When Fe incorporated on the Si sublattice in β-SiC is calculated with r2SCAN, the distance from the Fe atom to its nearest neighbour, C (charge +2) is 1.88 Å, the displacement of the Fe atom from the lattice site (charge +2) is 0.01 Å, the distance from the Fe atom to its nearest neighbour, C (charge -1) is 2.00 Å and the displacement of the Fe atom from the lattice site (charge -1) is 0.00 Å.